2×1-reconstructed Si(100) surface with each dimer atom capped by a single hydrogen atom, reaction Si-H* + AlMe2Cl → Si-AlMeCl* + CH4 (ligand exchange on a hydrogen-ended surface), calculated in a cell of 1.18 square nanometers
functional: RPBE//r2SCAN+rVV10
remark: not checked against measurements
pre-reaction adsorption energy (negative = energetically favorable): 0.19 eV
net energy change from isolated reactants to isolated products: -0.36 eV
reaction energy ΔE<sub>r</sub> before product desorption, referenced to the separated reactants: -0.14 eV
energy change on desorption of the product molecule (adsorbed → gas): -0.22 eV

α-cristobalite SiO<sub>2</sub>(101) with 4.9 single Si-OH groups per nm², reaction O-Ru(C5H5)* + N2H4 → O-Ru(NHNH2)* + CpH (co-reactant's ligand exchange; following O-H* + RuCp2 → O-Ru(C5H5)* + CpH; the grafted Ru is bonded to one O and one OH of the surface), cell cross-section 1.63 nm² parallel to the surface
functional: ωB97M-V//r2SCAN+rVV10
remark: not checked against measurements
ΔE<sub>ads</sub> before reaction (negative if bound): -1.48 eV
E(separated products) − E(separated reactants): 2.79 eV
reaction energy ΔE, separated reactants → separated products, at the most favorable site found: 1.74 eV
energy of the adsorbed products relative to the separated reactants, before desorption: 0.34 eV
energy needed to release the adsorbed product into the gas phase: 2.45 eV